Task: estimate the r²SCAN result for Ca6Ga2O (P2_1/c, No. 14).
Answer: DOS at E_F 0.45 per eV per atom

Q: What does r²SCAN give for RuPt2 (Immm, No. 71)?
A: The magnetisation μ_0M is 0.38 T and the P(E_F) is 44 %.

Q: What does r²SCAN give for TaNb2Mn8Al (P3m1, No. 156) (remark: metallic, and in good metals electrons carry most of the heat)?
A: The B/G is 1.05, the speed of sound (longitudinal) is 5.23 km s⁻¹, the shear sound velocity is 3.38 km s⁻¹, the average elastic wave velocity v_m is 3.71 km s⁻¹, the characteristic Debye temperature Θ is 457 K and the minimum phonon thermal conductivity is 1.1 W m⁻¹ K⁻¹.

Task: estimate the r2SCAN+U result for Li3Ni4FeO8 (P-1).
Answer: volume 8.8 Å³/atom